Compound; Space group; Functional; Remark; ΔE_f [eV/atom]
Zr2TiOs3; P-3m1, No. 164; PET-OMAD-S (machine-learned potential); -; -0.52
ordered Sc0.5In0.25Al0.25N; Pm, No. 6; DFT (r2SCAN); -; -1.34
HfSn2S6; P-31m, No. 162; DFT (r2SCAN); doubtful: it includes the strain energy of another functional's geometry; -0.89
CsTlSnF6; P312, No. 149; vdW-DF3-opt2; -; -2.58
ordered PbSe0.75Te0.25; R-3m, No. 166; r2SCAN+rVV10; -; -0.63
In5AlP4Bi2; P3m1; PET-OMat-S (machine-learned potential); -; -0.10
WMoIrCo; Pmmm, No. 47; RPA@r2SCAN; -; -0.09
LiHfPtIn; F-43m, No. 216; DFT (r2SCAN); -; -0.84
Ta3CuAl2; P2/m, No. 10; hybrid DFT (HSE06); doubtful: it includes the strain energy of another functional's geometry; -0.16
ZrV3B8; P6/mmm, No. 191; DFT (PBEsol); -; -0.84
Ca4TeSBr2; P2/m, No. 10; DFT (r2SCAN); -; -1.85
Mg4Hg2Te3S3; P1; DFT (PBEsol); -; -0.76
WZr2TiN4; Pmm2, No. 25; GAM; -; -0.57
AuC4N3; Ima2, No. 46; r2SCAN+rVV10; doubtful: it includes the strain energy of another functional's geometry; 0.58
K4HClBr2; P2/m; SOGGA; -; -1.41
La2CuSi3; P-6m2, No. 187; DFT (r2SCAN); -; -0.72
PtAlGe; F-43m, No. 216; hybrid DFT (HSE06); -; -0.76
YPd2Ge2; I4/mmm, No. 139; OFR2; -; -0.82
Sc2RuIr; P4/mmm, No. 123; DFT-LDA; -; -0.81
BaSc2Zn2; Cmmm, No. 65; DFT (PBEsol); -; -0.08
BeCdHg3S5; R3m, No. 160; DFT (r2SCAN); -; -0.45
CaHgSe2; R-3m, No. 166; DFT (PBEsol); -; -0.97
Ba3AlO4F; I4/mcm; DFT (PBEsol); -; -3.06
MgPtIn; I4mm, No. 107; SevenNet-l3i5 (machine-learned potential); -; -0.56